Computed values

MACE-MPA-0+D3(BJ) (machine-learned potential) predicts that Sc5In3N8 (space group P4mm) has a second-order elastic constant C44 of 131.9 GPa and a νH of 0.226.

SevenNet-l3i5 (machine-learned potential) gives MgSc3Ni2 (space group P4/mmm) a second-order elastic constant C44 of 24.75 GPa, a νH of 0.359, a longitudinal sound velocity vl (polycrystalline) of 4.853 km s⁻¹, a polycrystalline shear wave velocity of 2.277 km s⁻¹ and a Debye temperature from elastic wave velocities of 287.9 K.

PET-OMat-S (machine-learned potential) predicts that In3Al3NP5 (space group P3m1) has a second-order elastic constant C44 of 34.23 GPa, a νH of 0.280 and a calculated Vickers hardness (empirical relation) of 5.918 GPa.

MACE-MPA-0 (machine-learned potential) predicts that Cs2MgI4 (space group I4/mmm) has a second-order elastic constant C44 of 5.51 GPa and a νH of 0.287.

MACE-MPA-0 (machine-learned potential) gives Cs4RuO4 (space group I4/m) (remark: not the ground state) a second-order elastic constant C44 of 2.97 GPa, a νH of 0.354, a longitudinal sound velocity vl (polycrystalline) of 2.394 km s⁻¹, a polycrystalline shear wave velocity of 1.137 km s⁻¹ and a Debye temperature from elastic wave velocities of 129.7 K.

MACE-MPA-0 (machine-learned potential) predicts that Tl2PtCl5Br (space group I4mm) has a second-order elastic constant C44 of 5.52 GPa, a νH of 0.241, a longitudinal sound velocity vl (polycrystalline) of 1.711 km s⁻¹, a polycrystalline shear wave velocity of 0.999 km s⁻¹ and a Debye temperature from elastic wave velocities of 106.0 K.

SevenNet-l3i5+D3(BJ) (machine-learned potential) predicts that Ba2TiSnO6 (space group P4/mmm) has a second-order elastic constant C44 of 104.3 GPa, a νH of 0.237, a longitudinal sound velocity vl (polycrystalline) of 6.636 km s⁻¹, a polycrystalline shear wave velocity of 3.895 km s⁻¹ and a Debye temperature from elastic wave velocities of 538.0 K.

MACE-MPA-0 (machine-learned potential) predicts that CsCO3 (space group R-3c) (remark: doubtful: it relaxed to a cell whose proportions differ from the given one's by over 8%) has a second-order elastic constant C44 of 4.92 GPa, a νH of 0.383, a longitudinal sound velocity vl (polycrystalline) of 3.091 km s⁻¹, a polycrystalline shear wave velocity of 1.346 km s⁻¹ and a Debye temperature from elastic wave velocities of 158.4 K.

PET-OMat-S (machine-learned potential) gives V4W3Mn (space group P4/mmm) a second-order elastic constant C44 of 57.29 GPa, a νH of 0.360, a longitudinal sound velocity vl (polycrystalline) of 5.227 km s⁻¹, a polycrystalline shear wave velocity of 2.445 km s⁻¹ and a Debye temperature from elastic wave velocities of 339.8 K.

SevenNet-l3i5 (machine-learned potential) predicts that CaScBi2 (space group R-3m) has a second-order elastic constant C44 of 22.59 GPa, a νH of 0.374, a longitudinal sound velocity vl (polycrystalline) of 2.781 km s⁻¹, a polycrystalline shear wave velocity of 1.249 km s⁻¹ and a Debye temperature from elastic wave velocities of 133.5 K.

DFT-r2SCAN gives ScIrCoGa (space group F-43m) a second-order elastic constant C44 of 105.6 GPa, a νH of 0.285, a longitudinal sound velocity vl (polycrystalline) of 5.366 km s⁻¹, a polycrystalline shear wave velocity of 2.941 km s⁻¹ and a Debye temperature from elastic wave velocities of 403.9 K.

CHGNet 0.3.0 (machine-learned potential) predicts that MnHfF6 (space group R-3) has a second-order elastic constant C44 of 17.44 GPa, a νH of 0.249, a longitudinal sound velocity vl (polycrystalline) of 2.939 km s⁻¹, a polycrystalline shear wave velocity of 1.700 km s⁻¹ and a Debye temperature from elastic wave velocities of 218.1 K.

PET-OMAD-S (machine-learned potential) predicts that AuGaSe2 (space group I-42m) has a second-order elastic constant C44 of 0.68 GPa and a νH of 0.370.

DFT-PBEsol predicts that RbCdInBr6 (space group P312) has a second-order elastic constant C44 of 5.51 GPa, a νH of 0.334, a longitudinal sound velocity vl (polycrystalline) of 2.231 km s⁻¹, a polycrystalline shear wave velocity of 1.115 km s⁻¹ and a Debye temperature from elastic wave velocities of 112.7 K.

PET-MAD-S 1.6 (machine-learned potential) gives LiAlS2 (lithium aluminum disulfide) (space group I-42d) a second-order elastic constant C44 of 35.75 GPa, a νH of 0.288, a longitudinal sound velocity vl (polycrystalline) of 6.190 km s⁻¹, a polycrystalline shear wave velocity of 3.378 km s⁻¹ and a Debye temperature from elastic wave velocities of 414.1 K.

PET-OMat-S (machine-learned potential) gives Sc4Pd5Ag (space group P4/mmm) a second-order elastic constant C44 of 47.48 GPa, a νH of 0.366, a longitudinal sound velocity vl (polycrystalline) of 4.485 km s⁻¹, a polycrystalline shear wave velocity of 2.061 km s⁻¹ and a Debye temperature from elastic wave velocities of 264.7 K.